[r²SCAN] BaCeW₂N₆ in #38: volume = 14.1 Å³/atom
[r2SCAN+rVV10] LiCuO₂ in #156: volume = 9.2 Å³/atom
[r2SCAN+rVV10] Cs2TlRhF6 in Fm-3m: volume = 19.1 Å³/atom
[r2SCAN+U] CsCoO₂ in #15: volume = 19.3 Å³/atom
[r2SCAN+D4] S₂O₇I₆Cl₄ in #1: volume = 27.6 Å³/atom
[r²SCAN] V₄FeIrSi₂ in #6: volume = 12.6 Å³/atom
[r²SCAN] CsAuAs in #64: volume = 37.3 Å³/atom
[r2SCAN+rVV10] Rb₃Ru₂F₉ in #160: volume = 15.8 Å³/atom
[r2SCAN+U] Tl2CdCoF6 in P4/mmm: volume = 15.6 Å³/atom
[PBE] Al3VO6 in R-3: volume = 9.1 Å³/atom
[r2SCAN+rVV10] RbSb2 in C2/m: volume = 37.3 Å³/atom
[r²SCAN] LiNbN₂ in #156: volume = 11.2 Å³/atom